## AlCr2C MAX phase (P6_3/mmc), Ir on the Al site, 1/8 substitution
OFR2 results
remark: doubtful: it includes the strain energy of another functional's geometry
substitutional energy: -0.09 eV

## Pt3Al (P4/mbm), Co substituting for Al, 1 in 8
MACE-MPA-0 (machine-learned potential) results
substitutional energy: 2.95 eV

## InNi5P (P4/mmm), As on the P site, 1/4 substitution
r2SCAN meta-GGA results
substitutional energy: 1.15 eV

## Ta6W5Al (C2/m), Re substituting for W (site 3 of 3), 1 in 10
MS0 results
remark: doubtful: it includes the strain energy of another functional's geometry
substitutional energy: -0.67 eV

## SnB4O7 (Pmn21), Zn substituting for B (site 1 of 2), 1 in 16
r2SCAN meta-GGA results
substitutional energy: 4.56 eV

## Ga4InRhY (P4/mmm), Sn on the Ga site, 1/16 substitution
r2SCAN+SOC results
remark: doubtful: it includes the strain energy of another functional's geometry
substitutional energy: 0.53 eV

## Ga4Pt4La3 (C2/m), Au on the Pt site (6-fold site), 1/12 substitution
DFT (PBEsol) results
substitutional energy: 0.83 eV

## U2N2Te (I4/mmm), C substituting for N, 1 in 10
SOGGA results
remark: doubtful: it includes the strain energy of another functional's geometry
substitutional energy: 2.74 eV